formula, symmetry, case, theory, remark, result
Ba3Sc2HfO9, P-3m1, under biaxial strain of +1% in the (0001) plane, vdW-DF-cx, -, atomic volume 15 Å3/atom
AgTe2O5, C2/c, "(001) plane strained biaxially by +1.6%, remaining dimensions unchanged", EV93, -, density of electronic states g(E) within roughly 0.4 eV on either side of the Fermi level 0.257 states/eV per atom
CoPtNiSi3, Pmm2, "-3.6% uniaxial strain along [100], other dimensions held", r2SCAN meta-GGA, -, average distance from each atom to its closest neighbor 2.293 Å; d_min(Si–first shell) 2.216 Å; longest Si bond length in the first coordination shell 3.081 Å
BaNiGa2, Cmcm, +2.25% shear strain between [001] and [010], DFT-LDA, -, density of electronic states g(E) within roughly 0.2 eV on either side of the Fermi level 0.598 states/eV per atom
ScLiHfSe4, Imma, -, r2SCAN meta-GGA, -, calculated smallest direct gap 1.185 eV
W2CoPt2Ni, P4mm, -, r2SCAN meta-GGA, -, S-wave velocity of the polycrystalline material 2.690 km s⁻¹; Debye temperature ΘD from the average sound velocity 371.4 K
Sc3CoPt2, P4/mmm, under biaxial strain of -0.75% in the (001) plane, DFT-LDA, doubtful, net spin moment 0.0 Bohr magnetons per atom
HgBe2S2Te, P3m1, -, PET-OMAD-S (machine-learned potential), -, atomic volume 20 Å3/atom
PtRhNiAl3, P4mm, -, v2-sregTM, -, density of electronic states g(E) within roughly 0.2 eV on either side of the Fermi level 0.354 states/eV per atom
Cd4SeTeS2, Amm2, -1.6% biaxial strain in the (100) plane, r2SCAN meta-GGA, -, calculated smallest direct gap 0.908 eV
LuNiO3, Pnma, "+4.5% shear, axes [010] and [100]", PBEsol+DMFT, -, largest lasting magnetic moment of any d shell in the paramagnetic regime 0.704 μ_B; largest instantaneous d-shell magnetic moment 1.397 μ_B; mass enhancement factor 2.940
CrAu2Ni, I-4m2, same cell size and shape as CrPt2Ni, PBEsol+DMFT, -, largest lasting magnetic moment of any d shell in the paramagnetic regime 3.806 μ_B; largest instantaneous d-shell magnetic moment 3.981 μ_B
CoRhAl6, R3m, -, PBEsol+DMFT, -, largest lasting magnetic moment of any d shell in the paramagnetic regime 0.760 μ_B; largest instantaneous d-shell magnetic moment 1.592 μ_B; mass enhancement factor 1.682
Sr6TaO8, Fm-3m, -, revTPSS, -, density of electronic states g(E) within roughly 0.4 eV on either side of the Fermi level 0.297 states/eV per atom
FeRh4ZnIn2, P4/mmm, -, DFT-LDA, doubtful: it includes the strain energy of another functional's geometry, heat of formation -0.3 eV/atom
Ag3POTe3, Cm, -, r2SCAN meta-GGA, -, heat of formation -0.3 eV/atom
CaLiAs, P-6m2, -, DFT (PBEsol), doubtful: the gap is so narrow that the bands may be inverted, electron band mass 0.59 m₀
NaPdAu3C6N6, P312, at 4 GPa, OFR2, "doubtful: the average over energy may be far from the value at the Fermi level itself, and can even change the other way", density of electronic states g(E) within roughly 0.4 eV on either side of the Fermi level 0.333 states/eV per atom
ZrPt3, I4/mmm, -, SevenNet-0 (machine-learned potential), -, compression modulus 208 GPa
TaWCo3Al3, Pmm2, -, rVV10, doubtful, magnetocrystalline anisotropy energy (positive for an easy axis) 0.003 meV atom⁻¹; K_MCA (> 0 for an easy axis) 0.038 MJ/m³; M_orb for the most magnetic atomic species 0.040 μ_B
SnGe2SiO8, Cmmm, -, MACE-MPA-0 (machine-learned potential), -, compression modulus 212 GPa
FeCu7, I4/mmm, -, EAM (force field), -, atomic volume 12 Å3/atom
SnZn4S3Se2, Imm2, -, HSEsol+SOC, -, calculated smallest direct gap 1.795 eV
Ti2Cu, Fd-3m, -, DFT (PBEsol), -, net spin moment 0.2 Bohr magnetons per atom